First-principles data

Ba₃NiTa₂O₉ (barium nickel tantalum oxide) (P-3m1, #164), (10-11) face, outermost layer half a layer of NiO₂, subsurface BaO, from the bulk band edges | DFT-HSE06 | ionisation energy 6.31 eV
intermetallic Hf₂Pd₂InBi (I-42d, #122), (101) face, outermost layer Pd, subsurface HfBi, Pd and HfIn, from the bulk band edges | DFT-HSE06 | ionisation energy 4.10 eV
MgCuAs (P4/nmm), (100) surface, ending in MgCuAs over MgCuAs, from the bulk band edges | DFT-r2SCAN | ionisation energy 4.01 eV
Mg₃NiO₄ (magnesium nickel oxide) (Pm-3m, #221), (100) face, outermost layer Mg₂O₂, subsurface MgNiO₂, from the bulk band edges | DFT-HSE06 | ionisation energy 5.65 eV
SmCrS₃ (samarium chromium sulfide) (Pnma, #62), (001) face, outermost layer S, subsurface Sm, from the bulk band edges | DFT-HSE06 (remark: 4f levels left out) | ionisation energy 5.37 eV
SnSi2O6 (C2/c), (11-1) surface, ending in O over Si, from the bulk band edges | DFT-r2SCAN | ionisation energy 8.84 eV
half-Heusler ThRhSb, (100) face, outermost layer half a layer of Rh, subsurface ThSb, from the bulk band edges | r2SCAN+rVV10 | ionisation energy 4.03 eV
α-WO₃ (P4/nmm, #129), (001) face, outermost layer half a layer of O, subsurface W, from the bulk band edges | DFT-HSE06 | ionisation energy 8.59 eV
LiNO₃ (R-3c, #167), (0001) face, outermost layer half a layer of Li, subsurface NO₃, from the bulk band edges | DFT-r2SCAN | ionisation energy 6.62 eV
monoclinic AgSCN, (10-1) face, outermost layer S, subsurface C, from the bulk band edges | DFT-HSE06 | ionisation energy 6.41 eV
AgInGa₄Te₈ (silver indium gallium telluride) (C2, #5), (100) face, outermost layer Te (out of GaTe₂), subsurface GaTe (out of GaTe₂) and Te, from the bulk band edges | r2SCAN+rVV10 | ionisation energy 5.28 eV
Mn₅O₈ (manganese oxide) (C2/m, #12), (100) face, outermost layer Mn, subsurface 4 O, from the bulk band edges | r2SCAN+U | ionisation energy 4.77 eV
double perovskite LiLa₂IrO₆, (011) face, outermost layer half a layer of Li, subsurface O, from the bulk band edges | DFT-r2SCAN | ionisation energy 3.86 eV
Ag₂CdSiSeS₃ (Cm, #8), (110) face, outermost layer half a layer of Cd, subsurface S, from the bulk band edges | DFT-r2SCAN | ionisation energy 5.66 eV
MgGeF₆ (R-3, #148), (01-12) face, outermost layer F, subsurface 2 F, from the bulk band edges | DFT-HSE06 | ionisation energy 12.37 eV
ordered Ba₀.₅Sr₀.₅O₂ (C2/m, #12), (100) face, outermost layer 2 O, subsurface BaSr, from the bulk band edges | DFT-HSE06 | ionisation energy 5.66 eV